Calculated properties

When an O vacancy holding one H (charge 0; as H on metal; the missing O was bonded to 1 In, 1 Ga and 1 Zn; nearest metals Zn at 1.9 Å, In at 2.3 Å, Ga at 3.2 Å, In at 3.7 Å and In at 3.8 Å) in low-density amorphous InGaZnO4 (5.24 g/cm³) is calculated with HSE (remark: not checked against measurements; a learned potential made the glass; it may ionize in a larger cell), the energy above the average of the two neighbouring charge states (positive values indicate a form that is never stable) is 0.28 eV.